DFT results

Task: estimate the ωB97M-V//ωB97X-D3(BJ) result for gaseous Si(OMe)3(dmae) (name: (2-dimethylaminoethoxy)trimethoxysilane).
Answer: N 2p share of the orbital emptied by vertical ionization 64 %, H 1s share of the orbital emptied by vertical ionization 20 %, C 2p share of the orbital emptied by vertical ionization 6 %, O 2p share of the orbital emptied by vertical ionization 4 % and root-mean-square radius of the orbital emptied by vertical ionization 1.6 Å